DFT results

According to LAK, BaO3P (I4/mmm) has a theoretical bandgap energy of 1.42 eV.